Calculated properties

## HCOOH* → CHOH* + O* step on an Ru(0001) slab with 3.1 Me-amd per nm² already adsorbed, 1.59 nm² cell, Me-amd: N,N'-dimethylacetamidinate
optB88-vdW//rev-vdW-DF2 results
remark: the same calculation in rev-vdW-DF2 missed its lab check on clean surfaces' barriers; it binds differently on the clean surface; the clean surface's cell may differ in width
change in transition-state energy from the clean surface, with both energies relative to the gas: 0.51 eV

## rhombohedral perovskite LaAlO3, pair made of a H interstitial defect and a substitutional Ca impurity at the La site, charge 0, atom: Al with 6 O at 1.82 to 2.05 Å, 2.0 Å from the defect
PBEsol ΔSCF on r²SCAN geometries results
remark: such values missed their lab check, which had only other elements
ΔBE(Al 2p) vs. defect-free bulk: 0.20 eV

## amorphous In-Zn mixed oxide with a molar In-to-Zn ratio of 5:1, In atom (bonded to 5 O at 2.06 to 2.30 Å) (the higher in coupling of 2 such), defect-free, quenched sample 5
r²SCAN with semicore states results
remark: such values missed their lab check, which had only other elements; a learned potential made the glass
QCC C_Q for In-115: 233 MHz

## amorphous In-Ga-Zn oxide (In:Ga:Zn = 1:3:2), 11 non-hydroxyl O atoms (those within 4 Å of the defect) at interstitial H (charge -1; as a hydroxyl; nearest metals Zn at 2.7 Å, Ga at 2.7 Å, Ga at 2.9 Å, In at 2.9 Å and Ga at 3.2 Å)
r2SCAN meta-GGA results
remark: not checked against measurements; a learned potential made the glass; metals trap two of the electrons, and in HSE06 such forms are almost never as stable as charge +1; without the cell's charged background, about 0.2 eV higher per unit of positive charge
average defect-induced change in the initial-state O 1s binding energy of the same atoms: -0.02 eV